Calculated properties

## ordered LiBr0.25Cl0.75 [Pm-3m]
DFT-PBE results
energy of mixing from LiBr and LiCl in the Fm-3m structure: 12.76 meV/atom